With HISS, we obtain for the (112̄0) rhombohedral Ti₂GaN surface (space group #160) (t_film = 7.4 Å) a calculated VBM–CBM gap of 0.00 eV.

With DFT-LDA, we obtain for a neutral rubidium monovacancy (VRb) in tetragonal rubidium tetracyanoborate (space group #88) (40-atom supercell) a net μ_spin per cell of 1 μ_B and a largest local spin magnetic moment μ_spin of 0.065 μ_B.

Calculations on a neutral scandium monovacancy (VSc) (next to 1 S and 5 Se) in monoclinic Sc₄SSe₅ (space group #12) (30-atom supercell) with r²SCAN yield a density of electronic states g(E) within roughly 0.4 eV on either side of the Fermi level of 0.159 states/eV per atom.

Calculations on Co3Si (space group P63/mmc) with GGA-PBEsol yield a density of electronic states g(E) within roughly 0.4 eV on either side of the Fermi level of 1.344 states/eV per atom.